Ga3NPAs (P3m1, trigonal), Se_P, 1 out of 4 | PBE | density of states within about 0.4 eV of the Fermi level 0.084 states/eV per atom
CdO (P4_2/mnm, tetragonal), (001) surface plane, t_film = 7.2 Å | r2SCAN | ionization energy 5.93 eV
Mg2SiGeO6 (R3, rhombohedral) | revPBE+D3(BJ) (remark: doubtful: the cell isn't fully relaxed) | formation energy -2.40 eV/atom
FeAsS (P2_1/c, monoclinic), (010) surface plane, t_film = 5.6 Å | PBEsol (remark: doubtful) | mean distance to the nearest neighbour 2.186 Å | distance between the film's outermost nuclei 4.329 Å | shortest distance between two atoms 2.105 Å
LuYSi2O7 (C2, monoclinic) | PBEsol | calculated band gap 4.73 eV
SnTi3Ba4O12 (R3m, rhombohedral) | PBEsol (remark: doubtful: it includes the strain energy of another functional's geometry) | formation energy -2.96 eV/atom
TiLi2O3 (Immm, orthorhombic), (010) surface plane, t_film = 5.9 Å | PBEsol | surface energy 0.97 J/m2
SbSI (Pnma, orthorhombic), neutral S_i, 24-atom supercell, elemental reference states | LDA (remark: doubtful: it includes the strain energy of another functional's geometry) | formation energy 0.97 eV